{"formula": "fluorinated β-Ga2O3(010), with 11.6 F per nm²", "case": "ligand transfer F* + SiH2Cl2 → Cl* + SiH2FCl, which hands Cl to a top Ga atom (originally bonded to 3 F and 2 O), 1.37 nm² cell", "xc": "rev-vdW-DF2//r²SCAN+rVV10", "remark": "not checked against measurements; the surface is metastable, as it has a lower form", "adsorption energy of the reactant in the initial state, negative when bound [eV]": -0.59, "reaction energy from the separated reactants to the adsorbed products, before desorption [eV]": -0.76}
{"formula": "clean AlN(11-20)", "case": "reaction B(C2H5)3(g) → B(C2H5)2* + C2H5* (dissociative adsorption; B(C2H5)2 goes to the N atom and C2H5 to the Al atom) at two bonded surface atoms (bare Al and bare N), 1.07 nm² cell", "xc": "HSE06-D3(BJ)//r²SCAN+rVV10", "remark": "not checked against measurements", "pre-reaction adsorption energy (negative = energetically favorable) [eV]": -2.50, "product energy relative to the isolated reactants [eV]": -2.36}
{"formula": "(111)A-oriented InP with a clean 2×2 surface", "case": "reaction H2S(g) → SH* + H* (dissociative adsorption; SH goes to the In atom and H to the P atom) at two bonded surface atoms (bare In and bare P), 1.80 nm² cell", "xc": "ωB97M-V//r²SCAN+rVV10", "remark": "not checked against measurements", "ΔE_ads before reaction (negative if bound) [eV]": -0.43, "reaction energy ΔE, separated reactants → product [eV]": -1.01}
{"formula": "hydroxylated rutile SnO2(110), with 4.7 terminal OH and 4.7 bridging OH per nm²", "case": "reaction O-SnCl3* + H2O → O-SnCl2(OH)* + HCl (co-reactant's ligand exchange; following O-H* + SnCl4 → O-SnCl3* + HCl; the grafted Sn is bonded to one O and one OH of the surface), 1.29 nm² cell", "xc": "RPBE//r²SCAN+rVV10", "remark": "not checked against measurements; sensitive to the slab's thickness", "ΔE_ads before reaction (negative if bound) [eV]": -0.05, "reaction energy ΔE, separated reactants → separated products [eV]": 0.46, "energy of the separated products relative to the separated reactants, at the best site found [eV]": 0.34, "reaction energy from separated reactants to adsorbed products, before desorption [eV]": 0.49, "product desorption energy [eV]": -0.03}
{"formula": "alpha-AlF3 (01-12) slab with one surplus AlF3 formula unit on the surface", "case": "ligand transfer F* + SnCl4 → Cl* + SnFCl3, which hands Cl to the added Al atom (originally bonded to 5 F), 1.92 nm² cell", "xc": "ωB97M-V//r²SCAN+rVV10", "remark": "not checked against measurements", "adsorption energy of the reactant in the initial state, negative when bound [eV]": -1.41, "overall reaction energy, separated reactants to separated products [eV]": 0.64, "reaction energy from the separated reactants to the adsorbed products, before desorption [eV]": -1.32, "E_des of the gaseous product [eV]": 1.96}
{"formula": "hydroxylated α-cristobalite SiO2(101) with 4.9 single silanols per nm²", "case": "reaction O-SiMe3* + Ta(NMe2)5 → O-Ta(NMe2)4* + SiMe3(NMe2) (inhibitor's displacement; following O-H* + SiMe3(NMe2) → O-SiMe3* + HNMe2; the grafted Si is bonded to one O of the surface), 1.63 nm² cell", "xc": "rev-vdW-DF2//r²SCAN+rVV10", "remark": "not checked against measurements", "ΔE_ads before reaction (negative if bound) [eV]": -0.88, "reaction energy ΔE, separated reactants → separated products [eV]": -0.28, "energy of the separated products relative to the separated reactants, at the best site found [eV]": -0.37, "reaction energy from separated reactants to adsorbed products, before desorption [eV]": -0.63, "product desorption energy [eV]": 0.35}
{"formula": "F-terminated Ge(110) (one F per surface Ge atom)", "case": "etch step (*Ge)(*GeF)GeF2 + H2O(g) → (*Ge)GeF2(OH) + *GeHF (H2O breaking the Ge-Ge chain bond; once the site has reacted with 1 F2), 1.36 nm² cell", "xc": "r²SCAN+rVV10", "remark": "not checked against measurements", "energy of adsorption before reaction (negative = favourable) [eV]": -0.79, "ΔE (separated reactants → product) [eV]": -0.56}
{"formula": "chlorinated α-Al2O3(0001), with 5.1 terminal Cl and 5.1 bridging OH per nm²", "case": "reaction O-H* + AlMe3 → O-AlMe2* + CH4 (first ligand exchange), 1.37 nm² cell", "xc": "RPBE//r²SCAN+rVV10", "remark": "not checked against measurements", "pre-reaction adsorption energy (negative = energetically favorable) [eV]": 0.55, "overall reaction energy ΔE (isolated reactants → isolated products) [eV]": -0.32, "reaction energy from isolated reactants to adsorbed products (before desorption) [eV]": -0.26, "gaseous product desorption energy [eV]": -0.05}
{"formula": "otherwise pristine GaP(110) surface", "case": "reaction PH3(g) + CH3* → PH2* + CH4(g) (exchange with a surface group; the molecule's H atom bonds to the surface group's C atom, and the rest of the molecule stays on the surface) at a surface Ga atom, a neighbouring P bears H, 1.25 nm² cell", "xc": "HSE06-D3(BJ)//r²SCAN+rVV10", "remark": "not checked against measurements", "pre-reaction adsorption energy (negative = energetically favorable) [eV]": -1.08, "overall reaction energy ΔE (isolated reactants → isolated products) [eV]": -0.76, "reaction energy from isolated reactants to adsorbed products (before desorption) [eV]": -1.04, "gaseous product desorption energy [eV]": 0.28}
{"formula": "H-covered InN(000-1)", "case": "reaction In(CH3)3(g) + H* → In(CH3)2* + CH4(g) (exchange with a surface group; the molecule's C atom bonds to the surface group's H atom, and the rest of the molecule stays on the surface) at a surface N atom, H on three top atoms in four, 1.30 nm² cell", "xc": "rev-vdW-DF2//r²SCAN+rVV10", "remark": "not checked against measurements", "ΔE_ads before reaction (negative if bound) [eV]": -1.52, "reaction energy ΔE, separated reactants → separated products [eV]": -1.07, "reaction energy from separated reactants to adsorbed products, before desorption [eV]": -0.84}
{"formula": "adsorbate-free Cu(111)", "case": "reaction Ta(NMe2)5 → Ta(NMe2)4* + NMe2* (dissociative adsorption), 0.88 nm² cell", "xc": "rev-vdW-DF2//r²SCAN+rVV10", "remark": "not checked against measurements", "ΔE_ads before reaction (negative if bound) [eV]": -1.02, "reaction energy ΔE, separated reactants → product [eV]": -0.35}
{"formula": "adsorbate-free Pt(111)", "case": "reaction TaCl5 → TaCl4* + Cl* (dissociative adsorption), 1.07 nm² cell", "xc": "RPBE//r²SCAN+rVV10", "remark": "not checked against measurements; its electronic state is in doubt", "ΔE_ads before reaction (negative if bound) [eV]": 0.46, "reaction energy ΔE, separated reactants → product [eV]": 0.08}
{"formula": "F/Si(100)-(2×1) with F-Si-Si-F dimers", "case": "etch step F2(g) → F (on a further Si) + F (on the site's neighbour Ge and the site's own Si), with the surface's Ge-Si (the named bond) parted (the first reaction of F2 near the Si-Ge back bond of (*Ge)2(*GeF)SiF; Ge in place of three of the site's Si neighbours), 1.18 nm² cell", "xc": "HSE06-D3(BJ)//r²SCAN+rVV10", "remark": "not checked against measurements", "energy of adsorption before reaction (negative = favourable) [eV]": 0.00, "ΔE (separated reactants → product) [eV]": -5.52}
{"formula": "amorphous Si2N2O with 1.7 NH2, 3.4 OH and 3.4 NH per nm²", "case": "reaction NH2* + MeOH → OMe* + NH3 (surface group's replacement), 1.18 nm² cell", "xc": "HSE06-D3(BJ)//r²SCAN+rVV10", "remark": "not checked against measurements; a more strongly bound state lies off this path; one patch of a glass that a learned potential made; the gas binds more strongly elsewhere, from where a barrier would be higher", "pre-reaction adsorption energy (negative = energetically favorable) [eV]": -0.78}
{"formula": "(110) ZnF2 surface", "case": "ligand transfer F* + AlCl2(CH3) → Cl* + AlFCl(CH3), which hands Cl to a top Zn atom (originally bonded to 5 F), 1.65 nm² cell", "xc": "RPBE//r²SCAN+rVV10", "remark": "not checked against measurements", "adsorption energy of the reactant in the initial state, negative when bound [eV]": -1.00, "overall reaction energy, separated reactants to separated products [eV]": -0.31}
{"formula": "LiF(100)", "case": "ligand transfer F* + HI → I* + HF, which hands I to a top Li atom (originally bonded to 5 F), 1.18 nm² cell", "xc": "r²SCAN+rVV10", "remark": "not checked against measurements", "adsorption energy of the reactant in the initial state, negative when bound [eV]": -0.26}
{"formula": "adsorbate-free GaAs(001)-β2(2×4)", "case": "reaction CBr4(g) → CBr3* + Br* (dissociative adsorption) at the two atoms of one dimer (bare As and bare As), the dimer is a top one, 2.55 nm² cell", "xc": "r²SCAN+rVV10", "remark": "not checked against measurements; the adsorbed state is at another site", "ΔE_ads before reaction (negative if bound) [eV]": -0.78}
{"formula": "H-covered GaN(0001)-2×2 with N adatoms", "case": "reaction AlCl3(g) + H* → AlCl2* + HCl(g) (exchange with a surface group; the molecule's Cl atom bonds to the surface group's H atom, and the rest of the molecule stays on the surface) at a surface N adatom, 1.05 nm² cell", "xc": "RPBE//r²SCAN+rVV10", "remark": "not checked against measurements", "ΔE_ads before reaction (negative if bound) [eV]": -1.97, "reaction energy ΔE, separated reactants → separated products [eV]": 0.73}
{"formula": "LaF3(0001)", "case": "ligand transfer F* + SiFCl3 → Cl* + SiF2Cl2, which hands Cl to a top La atom (originally bonded to 9 F), 1.33 nm² cell", "xc": "rev-vdW-DF2//r²SCAN+rVV10", "remark": "not checked against measurements; other bonds change too", "adsorption energy of the reactant in the initial state, negative when bound [eV]": -0.53, "overall reaction energy, separated reactants to separated products [eV]": -0.60, "reaction energy from the separated reactants to the adsorbed products, before desorption [eV]": -0.92, "E_des of the gaseous product [eV]": 0.32}
{"formula": "β-Si3N4(0001) functionalized with 6.0 NH2 and 6.0 NH per square nanometer", "case": "reaction NH2* + H2O2 → OOH* + NH3 (surface group's replacement), 1.50 nm² cell", "xc": "rev-vdW-DF2//r²SCAN+rVV10", "remark": "not checked against measurements", "pre-reaction adsorption energy (negative = energetically favorable) [eV]": -0.64, "overall reaction energy ΔE (isolated reactants → isolated products) [eV]": -0.40, "E(separated products) − E(separated reactants) at the best site found [eV]": -0.69, "reaction energy from isolated reactants to adsorbed products (before desorption) [eV]": -0.68, "gaseous product desorption energy [eV]": 0.28}
{"formula": "otherwise clean (110)-oriented GaSb surface", "case": "reaction H2(g) + CH3* → H* + CH4(g) (exchange with a surface group; the molecule's H atom bonds to the surface group's C atom, and the rest of the molecule stays on the surface) at a surface Ga atom, a neighbouring Sb bears H, 1.58 nm² cell", "xc": "r²SCAN+rVV10", "remark": "not checked against measurements", "ΔE_ads before reaction (negative if bound) [eV]": -0.08, "reaction energy ΔE, separated reactants → separated products [eV]": -0.08, "energy of the separated products relative to the separated reactants, at the best site found [eV]": -0.34, "reaction energy from separated reactants to adsorbed products, before desorption [eV]": -0.28, "product desorption energy [eV]": 0.20}
{"formula": "H/Ge(001)-(2×1), H-covered everywhere but the reaction site", "case": "reaction SiH3Cl(g) → SiH3* + Cl* (dissociative adsorption; SiH3 goes to the Ge atom and Cl to the Sn atom) at neighbouring atoms of two dimers in one row (bare Ge and bare Sn), 2.56 nm² cell", "xc": "RPBE//r²SCAN+rVV10", "remark": "not checked against measurements", "ΔE_ads before reaction (negative if bound) [eV]": 0.14, "reaction energy ΔE, separated reactants → product [eV]": -0.87}
{"formula": "hydrogen-covered germanium (001) 2×1 surface", "case": "reaction Cl(g) + H* → HCl(g) (abstraction by a radical) at a surface Ge atom, 2.56 nm² cell", "xc": "HSE06-D3(BJ)//r²SCAN+rVV10", "remark": "not checked against measurements; an electron probably moves on adsorption; other bonds change too; the surface has already gained unpaired spins", "ΔE_ads before reaction (negative if bound) [eV]": -1.77}
{"formula": "HfF4(100)", "case": "ligand transfer F* + SiCl4 → Cl* + SiFCl3, which hands Cl to a top Hf atom (originally bonded to 6 F; already with 1 Cl in place of as many F), 1.52 nm² cell", "xc": "HSE06-D3(BJ)//r²SCAN+rVV10", "remark": "not checked against measurements", "adsorption energy of the reactant in the initial state, negative when bound [eV]": -0.58, "overall reaction energy, separated reactants to separated products [eV]": 0.05, "reaction energy from the separated reactants to the adsorbed products, before desorption [eV]": -0.46, "E_des of the gaseous product [eV]": 0.50}